Computed values

Crystal; Symmetry; Case; Functional; Remark; Formation energy [eV]
Nb12Pd3In; Pmmm; neutral niobium vacancy (VNb) (site 4 of 5), 32-atom cell, from the pure elements; PBEsol; -; 2.4
Pu4SeS3; Pm-3m; neutral Se vacancy, 32-atom cell, from the pure elements; PBEsol; -; 4.4
CdHgZn2S4; P-42m; neutral mercury vacancy (VHg), 32-atom cell, from the pure elements; PBEsol; doubtful; 2.8
TiSn3S8; R-3m; neutral titanium self-interstitial (Ti_i), 24-atom cell, from the pure elements; MACE-MPA-0 (machine-learned potential); doubtful: a label or description may not fit the structure that was computed; -2.9
CaMgP2Se6; -; neutral magnesium-on-selenium antisite (MgSe) in a sheet, 30-atom cell, from the pure elements; MACE-MPA-0 (machine-learned potential); -; 1.5
Hf3Co2Ni4Si6; C2/m; neutral silicon-on-cobalt antisite (SiCo), 45-atom cell, from the pure elements; r2SCAN; -; 1.6
Ga5NPAs3; Cm; neutral gallium vacancy (VGa) (site 2 of 5), 30-atom cell, from the pure elements; PBEsol; -; 3.3
Cu4GaP10; R3m; neutral P vacancy (site 2 of 4), 30-atom cell, from the pure elements; PET-MAD-S 1.6 (machine-learned potential); -; 1.5
GeSi11; P31m; neutral lithium interstitial (Li_i), 36-atom cell, Si-rich; rev-vdW-DF2; doubtful: it includes the strain energy of another functional's geometry; 0.5
Yb3Cu4Si4; C2/m; neutral ytterbium vacancy (VYb) (12-fold site), 33-atom cell, from the pure elements; r2SCAN; -; 3.8
SrPb3Ti4O12; Amm2; neutral oxygen vacancy (VO) (site 3 of 5), 40-atom cell, from the pure elements; PBEsol; -; 5.1
In8Te3Se4S; P3m1; neutral S-on-Te antisite (site 2 of 3), 48-atom cell, from the pure elements; r²SCAN+rVV10+SOC; doubtful: it includes the strain energy of another functional's geometry; -0.8
ZnIn6GeN8; Pm; neutral In vacancy (site 6 of 6), 32-atom cell, from the pure elements; PBEsol; -; 6.2
La5Ag2Sb; I4/mcm; neutral nitrogen interstitial (N_i), 32-atom cell, from the pure elements; HSE06; doubtful: it includes the strain energy of another functional's geometry; -2.6
Sr2Pt3Ga4Sn; P-4m2; neutral Ga vacancy (site 1 of 3), 30-atom cell, from the pure elements; PET-OMAD-S (machine-learned potential); -; 1.8
NbNi2Te2Se; P-1; neutral selenium-on-niobium antisite (SeNb), 36-atom cell, from the pure elements; r²SCAN+rVV10; -; 3.1
Ta2WCo9; P4/mmm; neutral tantalum vacancy (VTa), 48-atom cell, from the pure elements; SevenNet-0 (machine-learned potential); -; 2.7
PdSn2; Fm-3m; neutral tin-on-palladium antisite (SnPd), 24-atom cell, Sn-rich; PET-OMat-S (machine-learned potential); -; 0.6
Sr3Mg9Zn2; Immm; neutral strontium vacancy (VSr) (17-fold site), 42-atom cell, from the pure elements; r²SCAN+D3(BJ)+SOC; doubtful: it includes the strain energy of another functional's geometry; 1.8
EuAl2Ge2; P-3m1; neutral germanium-on-aluminum antisite (GeAl), 30-atom cell, from the pure elements; r2SCAN; doubtful: it includes the strain energy of another functional's geometry; 1.0
Zr3Co4Ge2Si2; Immm; neutral cobalt-on-germanium antisite (CoGe), 33-atom cell, from the pure elements; LDA; doubtful: it includes the strain energy of another functional's geometry; 2.1
ordered Ge0.875Si0.125; P-4m2; neutral silicon self-interstitial (Si_i), 32-atom cell, Si-rich; LDA; doubtful: it includes the strain energy of another functional's geometry; 3.5
Ca3Ga4Al2; C2/m; neutral oxygen interstitial (O_i), 27-atom cell, from the pure elements; HSE06; doubtful: it includes the strain energy of another functional's geometry; -4.2
Pt5S5Se3Te2; P3m1; neutral S-on-Pt antisite (site 3 of 5), 45-atom cell, from the pure elements; HSE06+D3(BJ); doubtful: it includes the strain energy of another functional's geometry; 2.7
PbSnSSe; P2/m; neutral Se-on-Sn antisite (next to 4 S and 2 Se), 32-atom cell, from the pure elements; r²SCAN+SOC; doubtful: it includes the strain energy of another functional's geometry; 2.1
InAl4P2As3; Cm; neutral phosphorus vacancy (VP) (next to 2 Al and 2 In), 30-atom cell, from the pure elements; HSE06; doubtful: it includes the strain energy of another functional's geometry; 3.7
Nb3WVC5; R3m; neutral carbon vacancy (Vac_C) (site 5 of 5), 40-atom cell, from the pure elements; r2SCAN; doubtful; -0.5
NiPtBi2O8; P2/m; neutral nickel-on-bismuth antisite (NiBi), 24-atom cell, from the pure elements; HSE06; doubtful: it includes the strain energy of another functional's geometry; 2.9
AgZn4In; F-43m; neutral indium-on-zinc antisite (InZn), 24-atom cell, from the pure elements; HSE06; doubtful: it includes the strain energy of another functional's geometry; 1.0
Nb2MoAlC2; P3m1; neutral molybdenum vacancy (VMo) (3-fold site), 48-atom cell, from the pure elements; BEEF-vdW; doubtful: it includes the strain energy of another functional's geometry; 1.3
ordered Sn0.375Si0.625; P3m1; neutral tin vacancy (VSn) (next to 4 Sn), 32-atom cell, Sn-rich; r2SCAN; -; -0.1
rocksalt PbSe; -; neutral argon interstitial (Ar_i), 32-atom cell, Pb-rich; LAK; doubtful: it includes the strain energy of another functional's geometry; 3.3